First-principles data

## AlGaInP3(010) surface [Imm2], 8.0 Å thin film
HSE06@PBE results
E_vac − E_CBM: 3.83 eV

## Ga2SeS, neutral Ga vacancy (next to 1 Ga and 3 S) in a sheet, 36-atom cell
DFT (LDA) results
remark: doubtful
WF: 5.67 eV

## KRbS3(100) surface [Cmc2_1], 7.4 Å thin film
DFT (r2SCAN) results
avg. NN distance rNN: 2.512 Å
distance between the top and bottom atomic planes of the slab: 6.811 Å
minimum nearest-neighbour distance: 2.058 Å

## In3P2Sb [Imm2], (010) surface, 19.4 Å film
AM05 results
E_vac − E_CBM: 3.98 eV

## GaInN2 [C2/m]
DFT (PBE) results
GH: 57.09 GPa
Young's modulus E in the Hill approximation: 154.7 GPa
VRH Poisson's ratio: 0.354
speed of sound (longitudinal, polycrystalline): 5.712 km s⁻¹
speed of sound (shear waves, polycrystal): 2.712 km s⁻¹
θD from elastic constants: 404.0 K

## NiTeSe(11-20) surface [P3m1], 3.7 Å thin film
r2SCAN+rVV10 results
E_vac − E_CBM: 4.31 eV

## ZrHfCN [P4/mmm]
DFT (PBE) results
remark: without LO-TO splitting
highest phonon wavenumber at q = 0 (without LO–TO splitting): 529 cm^-1

## LaRuSi3 [I4mm], (100) surface, 6.4 Å film
DFT (PBE) results
avg. NN distance rNN: 2.538 Å
distance between the top and bottom atomic planes of the slab: 4.240 Å
minimum nearest-neighbour distance: 2.335 Å

## diaspore (HAlO2), (010)-oriented surface, 5.7 Å thin film
DFT (PBE) results
E_vac − E_CBM: 2.85 eV

## AlGaIn2Sb4 [Cm]
DFT (LDA) results
cell volume per atom: 31.0 Å³ per atom

## Si3Ge5 [P3m1], P substituting for Ge (site 3 of 5), 5% P
hybrid DFT (HSE06) results
remark: doubtful: the step to a band edge, which was taken from another method's bands, may not hold here
theoretical electronic gap between occupied and empty levels: 0.000 eV

## rock salt nickel oxide
DFT (r2SCAN) results
remark: not the ground state
net magnetization: 1.00 Bohr magnetons per atom